{"formula": "BaSr2LaIn4", "sg": "I4/mmm", "xc": "HSEsol", "density of states within about 0.4 eV of the Fermi level [states/eV per atom]": 0.482, "energy of mixing from Sr3LaIn4 and Ba3LaIn4 in the P4/mmm structure [meV/atom]": 2.386}